First-principles data

At the PBE level, ordered Ga₀.₅Al₀.₅P (P3m1) (-1.6% uniaxial strain parallel to [0001]) shows a direction-averaged hole mass m_h (harmonic mean) of 0.460 m_0.

According to PBE, B2NP (R3m) has a CBM effective mass of 0.41 m_0.

At the PET-OMAD-S+D3(BJ) (machine-learned potential) level, InTe (R3m) ((0001) in-plane biaxial strain of +2.4%) shows an E_strain of 6.730 meV per atom and an average of the two in-plane principal stresses (tension taken as positive) of 1.364 GPa.

At the LDA level, Ni₃Cu₃Sn₂ (Pmm2) ((001) in-plane biaxial strain of -1.2%) shows an a of 4.144 angstrom, a lattice parameter b of 5.230 angstrom, a unit-cell edge length c of 4.627 angstrom, a crystal density of 10.00 g/cm^3, a mean NN distance of 2.530 angstrom and a shortest Ni nearest-neighbour distance of 2.528 angstrom.

At the PBEsol level, CsKHCl (P4mm) (-1.2% uniaxial strain parallel to [001]) shows a cell volume per atom of 32.6 Å^3/atom.

At the LDA level, Cd₆B₂C₃O₃ (Pmm2) shows a density of states within about 0.4 eV of the Fermi energy of 0.185 states/eV per atom.

At the PBE level, ordered Al₀.₇₅Ga₀.₂₅N (Pm3̄m) ((001) in-plane biaxial strain of +0.75%) shows an E_strain of 1.228 meV per atom and an average of the two in-plane principal stresses (tension taken as positive) of 3.001 GPa.

At the PBE level, Hf₂Nb₂TiC₅ (I4mm) (at 4 GPa) shows a density of states within about 0.2 eV of the Fermi energy of 0.271 states/eV per atom.

According to PBE, h-MgO has a computed VBM–CBM gap of 3.28 eV. In experiments on MgO (Fm-3m), the band gap is 7.7 eV (direct, optical).

At the PBE level, ε-HfH₂ shows a ρλ perpendicular to the c-axis of 19.49 10⁻¹⁶ Ω m² and a product of resistivity and electron mean free path along the c direction of 17.95 10⁻¹⁶ Ω m².

According to TASK, GeSc2Se2Te2 (I-4m2) (-3.6% biaxial strain in the (001) plane, other dimensions held) has a computed direct band gap of 1.065 eV.

At the MACE-MPA-0 (machine-learned potential) level, Mg₃Zn₄O₇ (R3m) (R3m ordered phase, 14% dissimilar pairs) shows an energy measured from that of the R3m ordering with an unlike-pair fraction of 29% of 3.277 meV per atom.

According to PBEsol, CuInO2 (R3m) (+1.5% uniaxial strain along [11-20], other dimensions held) has a density of states within about 0.2 eV of the Fermi energy of 0.357 states/eV per atom and a ⟨v_F⟩ of 1.655 10⁵ m/s.

According to MACE-MPA-0 (machine-learned potential), Li2MgPb (P63/mmc) has an elastic modulus C44 of 13.26 GPa, an isotropic Poisson ratio (VRH) of 0.238, a speed of sound (longitudinal, polycrystalline) of 3.445 km s⁻¹, a speed of sound (shear waves, polycrystal) of 2.019 km s⁻¹ and an elastic Debye temperature θ_D of 235.4 K.

At the MACE-MPA-0 (machine-learned potential) level, Bi₄O₄SeTe (C2/m) shows an isotropic shear modulus μ (Hill approximation) of 26.74 GPa and a polycrystalline Young's modulus (Hill) of 72.66 GPa.

At the PBE level, Hf3PtS8 (R-3m) shows a lowest ω_opt(Γ) (< 0 if imaginary) of -77.96 cm-1.

At the GFN1-xTB (tight binding) level, ordered Sn₀.₂₅Si₀.₇₅ (P3m1) shows a lowest ω_opt(Γ) (< 0 if imaginary) of 55.76 cm-1.

According to PET-MAD-S 1.6 (machine-learned potential), Li2AgF3 (P63/mcm) (remark: without LO-TO splitting) has a highest-frequency Γ mode without LO–TO splitting of 534 cm-1.

At the PBE level, Ca₃Mn₂O₇ (Cmcm) shows a maximum first-shell bond length around calcium of 2.697 angstrom.

According to r2SCAN+rVV10, ordered Si₃.₅Ge₀.₅C₃ (R3m) (at 1 GPa) (remark: doubtful: the k-mesh, or the interpolation on it, may be too coarse) has a unit-cell edge length c of 61.34 angstrom, a crystal density of 3.446 g/cm^3 and a relative volume change of -1.960 %.

According to PBEsol+U, spinel Ni₂GeO₄ (spin-paired calculation) (remark: doubtful: it includes the strain energy of another functional's geometry) has a ΔE relative to the ferromagnetic (FM) start of 1988 meV per Ni atom.

At the PBE level, ZrGeO₄ (P4̄m2) (using the ZrTiO₄ cell parameters) shows a mean NN distance of 1.978 angstrom and a mean distance d_avg of the 4 nearest atoms from the Ge site of 1.954 angstrom.

At the AM05 level, Hf₂ZrSnO₈ (I4̄2m) shows a computed direct band gap of 3.850 eV.

At the LDA+U level, cubic perovskite KNiF3 (Pm-3m) (+1.5% biaxial strain in the (001) plane) (remark: not the ground state) shows a lowest ω_opt(Γ) (< 0 if imaginary) of 144.9 cm-1.